Computed values

| crystal | space group | system | method | remark | result |
|---|---|---|---|---|---|
| HLaO | F-43m, cubic | - | HSE | doubtful | hole conductivity effective mass (directional harmonic mean) 1.292 mₑ |
| ordered Si0.5Ge0.1Sn0.4 | R3m, rhombohedral | - | LAK | - | calculated smallest direct gap 0.248 eV |
| Pt4S7Se3Zr | P3m1, trigonal | under biaxial strain of +0.8% in the (0001) plane | MS-B86bl | doubtful: the gap is so narrow that the bands may be crossed or inverted | calculated E_gap 0.02 eV |
| In4IrSc5 | P4/mmm, tetragonal | - | r²SCAN | - | V/N 21.3 Å³ per atom |
| PdSr3 | P6322, hexagonal | - | optB88-vdW | doubtful: it includes the strain energy of another functional's geometry | enthalpy of formation -0.41 eV per atom |
| C4Fe4U | I4/m, tetragonal | - | SevenNet-0 (machine-learned potential) | - | enthalpy of formation -0.11 eV per atom |
| Br2OV | Immm, orthorhombic | opposite spins on successive (110) layers | r2SCAN+D3(BJ) | - | magnetization M 0.00 μ_B/atom |
| Fe7Ni2 | P-3m1, trigonal | - | rVV10 | - | bulk modulus B 175 GPa |
| ordered Sn0.6Si0.4 | R3m, rhombohedral | +0.8% [11-20] uniaxial strain | GFN1-xTB (tight binding) | - | energy difference ΔE with respect to the unstrained lattice 0.336 meV/atom; uniaxial normal stress (compression negative) 0.469 GPa |
| Cr5Rh | P4/mmm, tetragonal | - | MS2 | doubtful | DOS within ~0.2 eV of E_F 0.929 states/eV per atom; degree of spin polarisation around E_F 19.63 %; largest on-site spin moment 1.488 μB |
| SSe2 | P21, monoclinic | P = 8 GPa | DFT-LDA | - | electron band mass 0.37 mₑ |
| Ba2Cu3 | R-3m, rhombohedral | - | MACE-MPA-0 (machine-learned potential) | - | G_H 13.15 GPa; polycrystalline Young's modulus (Hill) 33.79 GPa; elastic stiffness c11 43.43 GPa; elastic stiffness c12 19.90 GPa; elastic stiffness c13 17.89 GPa; elastic stiffness c33 38.17 GPa |
| Ag2Se3Si | Cc, monoclinic | - | PBEsol+D3(BJ) | doubtful: it includes the strain energy of another functional's geometry | enthalpy of formation -0.13 eV per atom |
| C8H2Cl4O4 | C2/m, monoclinic | - | evGW0@r2SCAN | - | calculated smallest direct gap 6.503 eV |
| NbSn | I4/mmm, tetragonal | - | r²SCAN | - | V/N 22.6 Å³ per atom |
| NiAs-type ScTe | P63/mmc | -1.5% biaxial strain in the (10-10) plane, other dimensions held | r²SCAN | - | reflectivity R(λ = 589 nm) 24.08 %; index of refraction at 589 nm 1.773; Im(ñ) at 589 nm 1.285; index of refraction at 193 nm 2.098; Im(ñ) at 193 nm 2.289 |
| HfPd4Sn3 | R-3m | - | PET-OMAD-S (machine-learned potential) | - | V/N 18.0 Å³ per atom |
| CdHg3S4 | P-43m | - | r²SCAN | - | ν (Hill average) 0.382; polycrystalline longitudinal elastic wave velocity v_l 3.425 km s⁻¹; v_t (polycrystal) 1.498 km s⁻¹; elastic Debye temperature θ_D 170.2 K |
| L12 Pt3Ti | - | +1% [001] uniaxial strain | TPSS | doubtful | DOS within ~0.2 eV of E_F 0.475 states/eV per atom |
| Fe2PdNi5 | Pmmm | - | SevenNet-0 (machine-learned potential) | without LO-TO splitting | highest Γ-point phonon frequency 264 cm⁻¹ |
| Al3Ga3In2P6Sb2 | Cm, monoclinic | - | HSE | - | calculated smallest direct gap 0.602 eV |
| Ge3O8Zr | C2/m, monoclinic | - | r²SCAN | - | electron band mass 0.33 mₑ |
| Ca3CuPt | P21/m, monoclinic | - | PET-OMAD-S (machine-learned potential) | - | V/N 24.4 Å³ per atom |
| FeNb2O9Pb3 | P-3m1, trigonal | - | HSE | - | largest on-site spin moment 3.628 μB |
| Ag3Cu4Ni | P2/m, monoclinic | - | GGA-PBEsol | - | bulk modulus B 151 GPa |
| monoclinic BaBiO3 | C2/m, monoclinic | P = 6 GPa | HISS | - | calculated smallest direct gap 2.724 eV |
| BiCsNa2 | Fm-3m, cubic | - | HSE | - | calculated smallest direct gap 0.553 eV; hole conductivity effective mass (directional harmonic mean) 0.135 mₑ |
| AlNi4Ti2Zn | P-3m1, trigonal | - | optB88-vdW | - | enthalpy of formation -0.46 eV per atom |
| C6H5BrN2 | P-1, triclinic | - | DFT-LDA | doubtful | electron band mass 5.82 mₑ |
| Hg4SSe2Te | I-42m, tetragonal | - | GGA-PBEsol | - | enthalpy of formation -0.17 eV per atom |
| BiP3Si2Zn2 | C2, monoclinic | - | PBEsol+D3 | doubtful | electron band mass 0.23 mₑ |
| Al5Y4Zn | Amm2, orthorhombic | +0.5% [100] uniaxial strain | r²SCAN | - | DOS within ~0.2 eV of E_F 0.721 states/eV per atom; energy difference ΔE with respect to the unstrained lattice 0.200 meV/atom; uniaxial normal stress (compression negative) 0.616 GPa |